Calculated properties

Within GFN1-xTB (tight binding), ordered In0.2Ga0.8P in R3m (-2% strain applied along the [0001] axis) is found to have a volume of 23 Å³/atom.

ordered Hf0.75Ti0.25C in I4/mmm was studied in LDA, where its density of states within about 0.2 eV of the Fermi level equals 0.144 states/eV per atom.